Calculated properties

With r2SCAN+rVV10, we obtain for ordered Ga₀.₇₅Al₀.₂₅Sb (space group P4̄3m) a mean linear thermal expansivity at 1000 K of 6.6 10⁻⁶/K and a mean linear thermal expansivity at 1300 K of 6.6 10⁻⁶/K. With r2SCAN+U, we obtain for NiGa₂CrO₆ (space group C2/c) (at 600 K) a lattice thermal conductivity of 8.2 W/mK, a κ_lat without phonon-isotope scattering of 8.3 W/mK, a lattice thermal conductivity κL for 100 nm grains of 5.2 W/mK, a thermal diffusivity α (lattice only) of 2.3 mm²/s, a volumetric specific heat at constant volume of 3.63 MJ/(m³ K) and a heat-capacity-weighted phonon–phonon linewidth in per cent of frequency of 2.1.